A neutral I-on-Cl antisite defect in H12CrN4Cl2I (C2/m, No. 12) (40-site supercell) was studied in GGA-PBEsol, where its average outward relaxation of the first-neighbor shell around the defect equals 0.224 angstrom and its largest atomic shift in the host crystal equals 0.492 angstrom.

Within rev-vdW-DF2, a neutral vacancy on the Te sublattice (next to 3 Ta) in TaMoTe4 (P-6m2, No. 187) (24-site supercell) is found to have an average outward relaxation of the first-neighbor shell around the defect of -0.219 angstrom and a largest atomic shift in the host crystal of 0.274 angstrom.

Within GGA-PBEsol, a neutral vacancy on the Te sublattice in TeSO6 (R-3, No. 148) (32-site supercell) is found to have an average outward relaxation of the first-neighbor shell around the defect of 0.130 angstrom and a largest atomic shift in the host crystal of 0.162 angstrom.

A neutral vacancy on the Se sublattice in TlAlSSe (R3m, No. 160) (28-site supercell) was studied in GGA-PBEsol, where its average outward relaxation of the first-neighbor shell around the defect equals 0.262 angstrom and its largest atomic shift in the host crystal equals 0.264 angstrom.

A neutral vacancy on the Cs sublattice (10-fold site) in CsGaTe2 (C2/c, No. 15) (32-site supercell) was studied in GGA-PBEsol, where its average outward relaxation of the first-neighbor shell around the defect equals -0.001 angstrom and its largest atomic shift in the host crystal equals 0.084 angstrom.

A neutral vacancy on the Fe sublattice in FeCo6Pt (P4/mmm, No. 123) (32-site supercell) was studied in GGA-PBEsol, where its average outward relaxation of the first-neighbor shell around the defect equals -0.035 angstrom and its largest atomic shift in the host crystal equals 0.048 angstrom.

Within GGA-PBEsol, a neutral Si vacancy (site 2 of 9) in GeSi3 (P1) (24-atom cell) is found to have an average outward relaxation of the first-neighbor shell around the defect of -0.191 angstrom and a largest atomic shift in the host crystal of 0.541 angstrom.

Within PBE+D3(BJ), a neutral S-on-Se antisite defect (site 1 of 2) in Pt3Se4S2 (R3, No. 146) (36-site supercell) is found to have an average outward relaxation of the first-neighbor shell around the defect of -0.031 angstrom and a largest atomic shift in the host crystal of 0.037 angstrom.

Within GGA-PBEsol, a neutral vacancy on the Ga sublattice in LiGaS2 (P3m1, No. 156) (36-site supercell) is found to have an average outward relaxation of the first-neighbor shell around the defect of -0.186 angstrom and a largest atomic shift in the host crystal of 0.747 angstrom.

A neutral La vacancy in La2O3 (P6/mmm) (30-atom cell) was studied in GGA-PBE, where its average outward relaxation of the first-neighbor shell around the defect equals 0.196 angstrom and its largest atomic shift in the host crystal equals 0.352 angstrom.

Within GGA-PBE, a neutral vacancy on the Ge sublattice in ordered TiSi0.5Ge0.5 (Pmmm, No. 47) (32-site supercell) is found to have an average outward relaxation of the first-neighbor shell around the defect of -0.042 angstrom and a largest atomic shift in the host crystal of 0.100 angstrom.

A neutral Ga-on-In antisite defect in ordered In0.5Ga0.5S (P-6m2, No. 187) (32-site supercell) was studied in PBE+D3(BJ), where its average outward relaxation of the first-neighbor shell around the defect equals -0.134 angstrom and its largest atomic shift in the host crystal equals 0.189 angstrom.

Within GGA-PBE, a neutral In-on-Ga antisite defect (site 1 of 2) in ordered In0.6Ga0.4P0.6Sb0.4 (Cm, No. 8) (30-site supercell) is found to have an average outward relaxation of the first-neighbor shell around the defect of 0.130 angstrom and a largest atomic shift in the host crystal of 0.137 angstrom.

A neutral Lu vacancy in fluorite-type LuH2 (Fm-3m) (24-atom cell) was studied in r2SCAN meta-GGA, where its average outward relaxation of the first-neighbor shell around the defect equals 0.180 angstrom and its largest atomic shift in the host crystal equals 0.180 angstrom.

A neutral Hg-on-Mn antisite defect in HgMnO3 (Pm-3m, No. 221) (40-site supercell) was studied in GGA-PBE, where its average outward relaxation of the first-neighbor shell around the defect equals 0.160 angstrom and its largest atomic shift in the host crystal equals 0.160 angstrom.

Within GGA-PBEsol, a neutral vacancy on the Te sublattice (site 1 of 2) in ordered PbS0.125Se0.375Te0.5 (C2/m, No. 12) (32-site supercell) is found to have an average outward relaxation of the first-neighbor shell around the defect of -0.122 angstrom and a largest atomic shift in the host crystal of 0.174 angstrom.

A neutral vacancy on the Sb sublattice (site 2 of 4) in ordered In0.4Al0.6As0.2Sb0.8 (Cm, No. 8) (30-site supercell) was studied in GGA-PBE, where its average outward relaxation of the first-neighbor shell around the defect equals -0.504 angstrom and its largest atomic shift in the host crystal equals 1.657 angstrom.

A neutral N vacancy (next to 1 Hf and 3 Zr) in HfZrN2I2 (R3m) (24-atom cell) was studied in PBE+D3(BJ), where its average outward relaxation of the first-neighbor shell around the defect equals 0.038 angstrom and its largest atomic shift in the host crystal equals 0.080 angstrom.

Within PBE+D3(BJ), a neutral Sb vacancy (next to 2 Se and 4 Te) in Sb4Se3Te3 (P-1) (30-atom cell) is found to have an average outward relaxation of the first-neighbor shell around the defect of 0.003 angstrom and a largest atomic shift in the host crystal of 0.359 angstrom.

A neutral vacancy on the C sublattice (next to 1 Si and 3 Ta) in TaSiC2 (P6_3mc, No. 186) (32-site supercell) was studied in GGA-PBE, where its average outward relaxation of the first-neighbor shell around the defect equals -0.123 angstrom and its largest atomic shift in the host crystal equals 0.183 angstrom.

A neutral vacancy on the Se sublattice in pyrite-type PdSe2 (24-site supercell) was studied in GGA-PBEsol, where its average outward relaxation of the first-neighbor shell around the defect equals -0.003 angstrom and its largest atomic shift in the host crystal equals 0.210 angstrom.

Within r2SCAN+D3(BJ), a neutral vacancy on the Se sublattice in NbWS2Se2 (P-6m2, No. 187) (24-site supercell) is found to have an average outward relaxation of the first-neighbor shell around the defect of -0.077 angstrom and a largest atomic shift in the host crystal of 0.091 angstrom.

Within GGA-PBEsol, a neutral vacancy on the Bi sublattice (site 2 of 2) in Bi2ZrWO8 (C2, No. 5) (24-site supercell) is found to have an average outward relaxation of the first-neighbor shell around the defect of 0.183 angstrom and a largest atomic shift in the host crystal of 0.577 angstrom.

A neutral vacancy on the Si sublattice in EuGe2-type CaSi2 (27-site supercell) was studied in GGA-PBEsol, where its average outward relaxation of the first-neighbor shell around the defect equals -0.478 angstrom and its largest atomic shift in the host crystal equals 0.488 angstrom.